{"compound": "corundum-type Ta2Mg4O9", "space_group": "P-3c1", "system": "element: Mg", "method": "r²SCAN, harmonic", "one-dimensional root-mean-square displacement of magnesium at 298 K from r2SCAN [Å]": 0.072}
{"compound": "SnBe2SiP4", "space_group": "I-4", "method": "hybrid DFT (HSE06)", "theoretical minimum vertical gap between the valence and conduction bands [eV]": 1.89, "density [g/cc]": 3.31, "energy relative to the most stable decomposition products [meV atom⁻¹]": 23}
{"compound": "V5B6", "space_group": "Cmmm", "method": "DFT (r2SCAN)", "λ × mean-squared phonon energy from r2SCAN (SOC correction included, if any) [meV²]": 629, "logarithmic average phonon frequency ω_log in r2SCAN, including any spin-orbit correction [meV]": 43.2}
{"compound": "AuRhTa6", "space_group": "Pm-3", "method": "DFT (r2SCAN)", "density [g/cc]": 16.62, "energy relative to the most stable decomposition products [meV atom⁻¹]": 27, "cohesive energy of the solid [eV/atom]": 7.29, "total density of states (TDOS) at E_F [per eV per atom]": 0.79}
{"compound": "Cs2Li2TiO4", "space_group": "P-1", "system": "(101) surface", "method": "DFT (r2SCAN)", "surface energy σ [J/m^2]": 0.3}
{"compound": "NaBO2", "space_group": "R-3c", "method": "HISS", "theoretical HISS band gap [eV]": 6.98, "theoretical HISS minimum direct gap minus fundamental gap [eV]": 0.00}
{"compound": "AlZn2AgTe4", "space_group": "I-42m", "system": "(102) surface", "method": "r²SCAN+rVV10", "surface energy σ [J/m^2]": 0.5}
{"compound": "MgSiAsP", "space_group": "I212121", "method": "r²SCANh", "theoretical band gap E_g [eV]": 2.0}